DFT results

At the PBE level, ordered SnS0.5Se0.5 in #166 (R-3m-type order, 50% pairs of dissimilar atoms) shows a configurational energy relative to the ordered R-3m structure containing 12% unlike pairs of 0.248 meV/atom.